Calculated properties

aqueous H₂O₂ oxidation of the Si–H bond in the SiGe model cluster Si(GeH₃)(OH)₂–H, microsolvated by 3 additional H2O, c(etchant) = 1 mol/L, oxidation in multiple steps | ωB97M-V/SMD//B3LYP-D4 (remark: this method missed its lab check) | ΔG‡ at 25 °C (maximum rise in G from the reactants or any prior minimum) 124.2 kJ/mol | log10 of the pseudo-first-order Eyring rate constant per bond in s⁻¹ at 25 °C and 1 mol/L etchant -9.0 | per-bond log_10(k_TST/L mol⁻¹ s⁻¹) at 25 °C in the dilute limit -9.0
the aqueous cleavage of the Si-O bond of Si(OH)2F-OSiH3 (a cluster model of SiO2) by NH3, 3 further explicit waters, etchant at 1 mol/L, associative path | DLPNO-CCSD(T)/CBS//B3LYP-D4 plus ωB97M-V/SMD solvation (remark: this method missed its lab check) | ΔG‡ at 25 °C (maximum rise in G from the reactants or any prior minimum) 110.3 kJ/mol | log10 of the pseudo-first-order Eyring rate constant per bond in s⁻¹ at 25 °C and 1 mol/L etchant -6.5
the aqueous cleavage of the Ge-Si bond of Ge(SiH3)F2-SiH3 (a cluster model of SiGe) by water, 3 further explicit waters, in pure water, an alternative to the lowest path found, associative path | ωB97M-V/C-PCM//B3LYP-D4 (remark: this method missed its lab check; ωB97M-V's barriers for Ge and SiGe are far above those from measured etch rates) | ΔG‡ at 25 °C (maximum rise in G from the reactants or any prior minimum) 175.0 kJ/mol
the aqueous cleavage of the Ga-P bond of GaCl2(H2O)-PH2 (a cluster model of GaP) by HCl, 3 further explicit waters, etchant at 1 mol/L, its parts already together, a path on which the metal first binds the new group | PBE0-D3(BJ)/SMD//B3LYP-D4 (remark: this method missed its lab check; the metal has fewer neighbors than in many solids, so may react far more easily than its film; the metal may hold too few waters; ωB97M-V's barriers on metals are below measured ones) | ΔG‡ at 25 °C (maximum rise in G from the reactants or any prior minimum) 22.8 kJ/mol | decadic logarithm of the Eyring–Polanyi rate per bond in s⁻¹ at 25 °C with the pre-formed etchant complex at 1 mol dm⁻³ 8.8
the aqueous cleavage of the Ge-Ge bond of Ge(GeH3)2F-GeH3 (a cluster model of germanium) by F⁻, 3 further explicit waters, etchant at 1 mol/L, associative path | r2SCAN-D4/SMD//B3LYP-D4 (remark: this method missed its lab check; ωB97M-V's barriers for Ge and SiGe are far above those from measured etch rates) | ΔG‡ at 25 °C (maximum rise in G from the reactants or any prior minimum) 119.2 kJ/mol | log10 of the pseudo-first-order Eyring rate constant per bond in s⁻¹ at 25 °C and 1 mol/L etchant -8.1
Si(OH)₃-OSiH₃ + HF₂⁻ + NH₄⁺ reaction (aqueous, Si-O cleavage, SiO₂ cluster model), 3 additional explicit water molecules, 1 M preassociated etchant, associative pathway | LC-ωPBE-D3(BJ)/SMD//B3LYP-D4 (remark: this method missed its lab check) | ΔG‡ at 25 °C (maximum rise in G from the reactants or any prior minimum) 53.8 kJ/mol | decadic logarithm of the Eyring–Polanyi rate per bond in s⁻¹ at 25 °C with the pre-formed etchant complex at 1 mol dm⁻³ 3.4
aqueous cleavage of the Ti-N bond of Ti(NH2)3-NHTi(NH2)3 (a cluster model of a nitrogen-rich nitride of Ti) by F⁻, with 3 extra explicit water molecules and 1 M etchant, route where the new group first attaches to the metal | ωB97M-V/C-PCM//B3LYP-D4 (remark: this method missed its lab check; rough, as its top isn't a saddle; the metal has fewer neighbors than in many solids, so may react far more easily than its film; the metal may hold too few waters; ωB97M-V's barriers on metals are below measured ones; forms with a further bridge, which can be much lower, were left out) | ΔG‡ at 25 °C (maximum rise in G from the reactants or any prior minimum) 31.3 kJ/mol | log10 of the pseudo-first-order Eyring rate constant per bond in s⁻¹ at 25 °C and 1 mol/L etchant 7.3
Si–C bond cleavage in the SiC or SiCO cluster model Si(OH)₃-CH₂SiH₃ by HF₂⁻ in aqueous solution, 1 further explicit water, etchant at 1 mol/L, associative path | PBE0-D3(BJ)/SMD//B3LYP-D4 (remark: this method missed its lab check; B3LYP-D4 and ωB97M-V disagree, so the saddle may be misplaced; with so few waters the separated reactants lie too high, so the etchant seems too reactive) | ΔG‡ at 25 °C (maximum rise in G from the reactants or any prior minimum) 137.8 kJ/mol | log10 of the pseudo-first-order Eyring rate constant per bond in s⁻¹ at 25 °C and 1 mol/L etchant -11.3
the aqueous cleavage of the W-O bond of WO2(OH)-OWO2OH (a cluster model of WO3) by OH⁻, 1 further explicit water, etchant at 1 mol/L, hydrolysis | ωB97M-V/C-PCM//B3LYP-D4 (remark: this method missed its lab check; the metal has fewer neighbors than in many solids, so may react far more easily than its film; the metal may hold too few waters; with so few waters the separated reactants lie too high, so the etchant seems too reactive; ωB97M-V's barriers on metals are below measured ones; forms with a further bridge, which can be much lower, were left out) | ΔG‡ at 25 °C (maximum rise in G from the reactants or any prior minimum) 0.0 kJ/mol | log10 of the pseudo-first-order Eyring rate constant per bond in s⁻¹ at 25 °C and 1 mol/L etchant 12.8
aqueous Si(OH)F₂-OSiH₃ + F⁻ reaction (Si–O cleavage, SiO₂ cluster model), 3 additional explicit water molecules, 1 M etchant, associative pathway, not the lowest path found | LC-ωPBE-D3(BJ)/SMD//B3LYP-D4 (remark: this method missed its lab check; rough, as a constrained structure stands in for a saddle) | ΔG‡ at 25 °C (maximum rise in G from the reactants or any prior minimum) 67.3 kJ/mol
aqueous-phase Si–N bond cleavage by H2O, aided by ethylenediamine, in the SiN_x model cluster Si(NHSiH₃)₂F-NHSiH₃, microsolvated by 3 additional waters, etchant at 1 mol L⁻¹, second alternative to the lowest-energy path found, associative mechanism | ωB97M-V/C-PCM//B3LYP-D4 (remark: this method missed its lab check; ωB97M-V's Si-N barriers are far below those from measured etch rates) | ΔG‡ at 25 °C (maximum rise in G from the reactants or any prior minimum) 49.6 kJ/mol
B-O bond cleavage in [BF₂(OH)-OH]⁻ by HF in aqueous solution, explicit solvation by 3 extra waters, 1 molar etchant, dissociative channel | ωB97M-V/C-PCM//B3LYP-D4 (remark: this method missed its lab check; rough, as its top isn't a saddle) | ΔG‡ at 25 °C (maximum rise in G from the reactants or any prior minimum) 62.3 kJ/mol | log10 of the pseudo-first-order Eyring rate constant per bond in s⁻¹ at 25 °C and 1 mol/L etchant 1.9